Simulation summary

| Formula | Space group | Case | Method | Remark | Bader charge of the Mn atom in charge state +5 [e] | Bader charge of the Mn atom in charge state +3 [e] | Bader charge of the Mn atom in charge state +2 [e] | Bader charge of the Mn atom in charge state 0 [e] |
|---|---|---|---|---|---|---|---|---|
| ZrO2 | Pca21 | interstitial Mn | r2SCAN | this charge state isn't settled | 1.91 | 1.62 | 1.31 | 0.76 |